DFT results

crystal & space group & system & functional & remark & result \\
\hline
LuO8Si2Ta & #82 & - & RPBE & doubtful: it includes the strain energy of another functional's geometry & ΔEf -2.8 eV atom⁻¹ \\
Sn3SSe5 & - & sheet & r²SCAN & - & computed direct band gap 1.148 eV \\